Calculated properties

crystal	symmetry	case	method	remark	result
isolated neutral Cl–I diatomic system	-	lowest potential curve found, separated-atom asymptote set to zero	scalar-relativistic CCSD(T)	not checked against measurements	E_int at R = 0.9 Å 243.3 eV; E_int at R = 1 Å 164.9 eV; E_int at R = 1.1 Å 112.6 eV; E_int at R = 1.2 Å 75.96 eV; E_int at R = 1.3 Å 50.13 eV; E_int at R = 1.4 Å 32.20 eV
amorphous InGaZnO4	-	O atom (bonded to 1 In, 1 Ga and 1 Zn; 2.73 Å from the defect) at interstitial H (charge -1; as H on metal; nearest metals Zn at 1.6 Å, In at 2.0 Å, Zn at 2.5 Å, Zn at 2.5 Å and Ga at 3.0 Å)	LAK on r2SCAN geometries	such values missed their lab check; a learned potential made the glass; usually not the lowest form at this charge; the sign means little, as η is near 1	¹⁷O quadrupolar coupling constant C_Q -4.31 MHz
TiHCl(ads) on TiN(100) with N/Ti termination	-	-	rev-vdW-DF2	this method missed its lab check	formation energy with respect to solid Ti and gas-phase HCl -1.72 eV
gas-phase dissociation GeH(NMe2)⁺ → Ge(NMe2)⁺ + H	-	-	ωB97M-V//ωB97X-D3(BJ)	not checked against measurements	energy change on dissociation at 0 K 1.01 eV
single Mo adatom at a close-packed step of fcc Co(100)	-	-	r2SCAN+rVV10	this method missed its lab check on barriers; the adatom is metastable, as it's lower once it enters or rearranges the surface	diffusion barrier for hops on the terrace above the step 0.395 eV; activation energy for adatom hopping along the foot of the step 0.330 eV; downhill hopping barrier across the step, from the upper edge 0.607 eV; excess energy of the hop-down transition state over the terrace-hop transition state 0.276 eV; E_a for step descent by exchange (initial state at the upper step edge) 0.402 eV; additional step-edge barrier for exchange descent, taken as descent saddle energy minus terrace saddle energy 0.071 eV
Ir-site Al at the [1-10] symmetric tilt Σ3 (111) grain boundary in CsCl-type IrAl	-	1 antisite/0.62 nm²	DFT (PBEsol)	not checked against measurements; the fracture surfaces are metastable	Rice-Wang change in work of separation per antisite atom, with the antisite atom at its most stable site on either fracture surface (negative = embrittling) -1.43 eV
Ge-Ti co-doped m-ZrO2 (P21/c), 3.12 cat% Ge and 3.12 cat% Ti	-	no applied stress, one SQS realization with cell contents Zr30GeTiO64	r2SCAN+rVV10	not checked against measurements	smallest of the three pseudocubic lattice parameters 5.119 Å; pseudocubic lattice parameter b_pc, with a_pc ≤ b_pc ≤ c_pc 5.185 Å; length of the longest pseudocubic cell edge 5.315 Å
Si solute at the Σ9 (114)[1-10] STGB in bcc Mo	-	occupying Mo lattice sites, 2.37 solutes per nm²	r2SCAN meta-GGA	-	shortest Si-Mo contact 2.54 Å; Si solute Bader net charge -0.71 e; normal expansion relative to the clean grain boundary -0.13 Å
a-HfO2	-	one Ne atom, saddle-point configuration at one amorphous cell's Hf4O4 ring bottleneck, nearest atom 1.47 Å from the center in the gas-free matrix, minimum penetrant–matrix distance Ne–O 2.12 Å	r2SCAN+rVV10	a learned potential made the glass; bonds of the glass change	highest harmonic frequency of the guest (host atoms fixed) 470 cm-1; 2nd highest guest harmonic frequency in the frozen-host approximation 280 cm-1
dissociation of ZnBr⁻ into Zn and Br⁻ in the gas phase	-	-	ωB97M-V//ωB97X-D3(BJ)	not checked against measurements	energy change on dissociation at 0 K 0.55 eV
amorphous Si3N4 with 4.3 NH2 and 4.3 NH per nm²	-	tetrakis(dimethylamido)titanium adsorbed on a full inhibitor layer of acetylacetone (enol) (bound by Hacac + NH2* → C5H7O2* + NH3; 3.4 per nm²), 1.16 nm² cell, gas at 10 Pa	transition-state theory on ωB97M-V//r2SCAN+rVV10	not checked against measurements; one patch of a glass that a learned potential made; the slab has a lower form; with estimated vibrations	common logarithm of the fraction of sites occupied by the intact molecule at equilibrium at 250 °C, disregarding reactions -7.8
clean AlAs(110)	-	reaction Si (adatom) + Al (top layer) → Si (top layer) + Al (adatom) (an adatom's exchange into the top layer), 1.36 nm² cell	r2SCAN+rVV10	-	zero-point correction to ΔE_rxn 0.00 eV
the second transition state in the aqueous oxidation of the Si-H bond of Si(OH)3-H by peracetic acid	-	3 further explicit waters, etchant at 1 mol/L, multistep oxidation; at this point: 2 H transfers	B3LYP-D4/C-PCM	-	Si(central)–H(leaving) bond length 1.487 Å; absolute value of the imaginary frequency 506 cm-1
C at the asymmetric 86° grain boundary (8 -9 1 5)/(4 -3 -1 -15) in hcp Ru	-	lowest arrangement found, 7.72 solute atoms per nm²	DFT (PBEsol)	not checked against measurements; the solute changed the boundary's structure; a lower structure may exist	average segregation energy per solute atom, referenced to the solute's most stable site in bulk Ru (negative = bound) -1.41 eV
gas-phase dissociative ionization e⁻ + CrMe2 → CrMe + CH3⁺ + 2 e⁻	-	-	CCSD(T)//ωB97X-D3(BJ)	not checked against measurements	thermodynamic threshold energy at 0 K 11.91 eV
ClF3 adsorbed on Si(111)-(1×1)-H with monolayer H termination of the top Si atoms	-	coverage 0.87 per nm², reacted: split into FCl (unbound) and 2 × F (on Si), 2 Cl-F bonds opened	r2SCAN+rVV10	not checked against measurements; other products may be lower	reactive adsorption energy from the gas (negative if exothermic) -6.10 eV
Si(001)-2×1 surface with a single subsurface P atom beneath the reactive site, otherwise clean	-	reaction GeH3* → GeH2* + H* (decomposition of an adsorbed fragment; the group's H moves to a surface Si atom that is three or more bonds from its site, and its Ge atom bonds to a surface Si atom that is two bonds from its site) at the two atoms of one dimer (Si-GeH3 and Si-H), 2.36 nm² supercell	transition-state theory on rev-vdW-DF2//r2SCAN+rVV10	r2SCAN+rVV10 missed its lab check on barriers; a bare dimer is flat rather than buckled in some state; its electronic state is in doubt	log10[k(400 °C)/s⁻¹] 7.8; log10[k(600 °C)/s⁻¹] 8.9; log10[k(800 °C)/s⁻¹] 9.7; log10[k(1000 °C)/s⁻¹] 10.2
CH2C(O)O* dissociation to CHC(O)O* + H* at the (211) surface of rhodium	-	-	harmonic transition-state theory on rev-vdW-DF2	this method missed its lab check on barriers	log10 k_fwd (s⁻¹) at 200 °C 6.5; log10 k_fwd (s⁻¹) at 300 °C 7.7; log10 k_fwd (s⁻¹) at 400 °C 8.5; log10 k_b (s⁻¹ per site, unit coverages) at 300 °C 6.8
bare C54-TiSi2(001)	-	reaction Mo(cht)(CO)3 → C10H7MoO3* + H* (by C-H scission; Mo(cht)(CO)3 = tricarbonyl(cycloheptatriene)molybdenum), 1.57 nm² cell, gas at 10 Pa	transition-state theory on optB88-vdW//r2SCAN+rVV10	r2SCAN+rVV10 missed its lab check on sticking probabilities; a lower path may exist; a lower, reacted state exists; includes a rearrangement of the surface; other bonds change too; the adsorbed molecule has a nearly broken bond; the slab has a lower form	Arrhenius activation energy E_a with the adsorbed state as initial state, T = 250 °C 1.10 eV; common logarithm of the forward reaction rate coefficient (per second, from the adsorbed state) at 250 °C 0.0
3C-SiC (F-43m) with Bi on 3.7% of the Si sites (1.8×10²¹ cm⁻³)	-	periodic array of neutral dopants, at the undoped r2SCAN lattice, no spin-orbit coupling	r2SCAN meta-GGA	the same calculation in HSE06 missed its lab check	Fermi level relative to the valence band maximum 2.414 eV; electron optical effective mass 0.395 m_0; unscreened plasma frequency 2.50 eV
amorphous SiO2 surface bearing 4.1 OH per square nanometer	-	etch step (*O)3SiF + FNO(g) → (*O)2SiF2 + *ONO (FNO breaking the Si-O back bond), Si center, neighbors before reaction F (1.58 Å), O (1.60 Å), O (1.61 Å) and O (1.63 Å), scission of the 1.60 Å bond, 1.45 nm² cell	RPBE//r2SCAN+rVV10	not checked against measurements; one patch of a glass that a learned potential made; one site of one small amorphous model; the reference surface relaxed to a lower form; the surface is metastable, as it has a lower form	adsorption energy of the pre-reaction complex (negative if exothermic) 0.04 eV; relative energy of the product (separated reactants = 0) 0.60 eV; ΔE_r for the best of the sites examined (separated reactants to product) -1.02 eV
gas-phase reaction Zn(NEtMe)2 + H2S → Zn(NEtMe)(SH) + HNEtMe	-	-	ωB97M(2)//PBE0-D3(BJ)	not checked against measurements	ΔrH(298 K) -74.3 kJ/mol
4H-carborundum	-	Se-for-C substitution, 4H, hexagonal C site, charge state +2	PBEsol (partly with r2SCAN force constants) + T-matrix	not checked against measurements; the defect's scattering is probably a little low; a weak resonance can come from the cell's size	resonant frequency of phonon–defect scattering 4.9 THz
gas-phase dissociative ionization e⁻ + Ti(NEtMe)4 → Ti(NEtMe)3 + NEtMe⁺ (rearranged) + 2 e⁻	-	-	ωB97M-V//ωB97X-D3(BJ)	not checked against measurements	thermodynamic threshold energy at 0 K 8.43 eV
gaseous ZrCl(NH2)2	-	name: diamidochlorozirconium	binary-encounter-Bethe (BEB) theory on Hartree-Fock orbitals with an ωB97M-V threshold	not checked against measurements; Hartree-Fock's electronic state may differ from DFT's	Maxwellian electron-impact ionization rate coefficient at T_e = 2 eV 8.9e-16 m³/s; Maxwellian electron-impact ionization rate coefficient at T_e = 3 eV 4.7e-15 m³/s; Maxwellian electron-impact ionization rate coefficient at T_e = 5 eV 2.3e-14 m³/s; Maxwellian electron-impact ionization rate coefficient at T_e = 10 eV 1e-13 m³/s
gas-phase dissociation NHMe → CH3 + NH	-	parent molecule: methylaminyl radical	PBE0-D3(BJ)//ωB97X-D3(BJ)	not checked against measurements	bond strength (BDE, 0 K) 3.36 eV
aluminium	Fm-3m	tensile axis ∥ [221], all other σ_ij = 0	r2SCAN meta-GGA	-	min. Al-Al distance at max. stress (neighbors defined at zero strain) 2.76 Å; max. Al-Al interatomic distance at max. stress (zero-strain neighbor list) 3.18 Å
amorphous oxide with a metal composition of In:Ga:Zn = 1:1:4	-	O atom (bonded to 1 In and 3 Zn; 3.40 Å from the defect) at interstitial H (charge +1; as a hydroxyl; nearest metals Zn at 2.4 Å, Ga at 2.5 Å, Zn at 2.7 Å, Zn at 2.7 Å and Zn at 2.7 Å)	r2SCAN meta-GGA	not checked against measurements; a learned potential made the glass; includes a lasting rearrangement of the glass; without the cell's charged background, about 0.2 eV higher per unit of positive charge; with the core hole its sign may differ	initial-state O 1s binding energy relative to the average for oxygen in the defect-free film -0.05 eV; initial-state chemical shift of the O 1s XPS binding energy from the same atom's defect-free value 0.17 eV
CH3N(ads) → CH3(ads) + N(ads) on Si-terminated IrSi(011) (axes b < a < c)	-	-	optB88-vdW//rev-vdW-DF2	the same calculation in rev-vdW-DF2 missed its lab check	forward activation barrier from the adsorbed reactant 2.05 eV
aluminium nitride	-	O-for-N substitution next to a B-for-Al substitution, charge +1, Cs symmetry, local vibrational mode: the highest of 2	r2SCAN meta-GGA	-	proportion of the vibrational mode's kinetic energy localised on the boron of the defect 0.57; KE(N)/KE(mode) for N at 1.53 Å from defect B (maximum over 3 such atoms) 0.13; fraction of the mode's kinetic energy on an N atom 1.53 Å from the defect's B (2nd largest fraction among 3 such atoms) 0.07; fractional contribution to the mode's kinetic energy from the 3rd largest contributor of 3 nitrogen atoms 1.53 Å from the defect's boron 0.04; angle between the c axis and the displacement of the defect B atom 70 deg
polar orthorhombic (Pca2_1) ZrO2, Gd on 6.25% of cation sites, Si on 3.12% of cation sites, compensating O vacancies on 1.56% of O sites	-	stress-free, one Zr29Gd2SiO63 SQS, monodomain, 1 = long axis, 3 = polarization direction with fluorite as the nonpolar reference	r2SCAN+rVV10	not checked against measurements; functionals disagree widely	piezoelectric strain coefficient d33 -1.0 pm/V; d33,f (clamped film, along c) -1.87 pm/V
gas-phase reaction Hf(CH3O)(MeCp)2(CH3) + B(OH)(OSiH3)2 → Hf(OB(OSiH3)2)(MeCp)2(CH3) + CH3OH	-	second reactant: a molecular model of boron's hydroxyl; surface modeled: silica	transition-state theory with Eckart tunneling on ωB97M-V//ωB97X-D3(BJ)	not checked against measurements; overstated, as the saddle lies below the reactants	common logarithm of the limiting high-pressure reaction probability per collision at 100 °C -7.1; common logarithm of the limiting high-pressure reaction probability per collision at 200 °C -7.3; common logarithm of the limiting high-pressure reaction probability per collision at 300 °C -7.5; common logarithm of the limiting high-pressure reaction probability per collision at 400 °C -7.5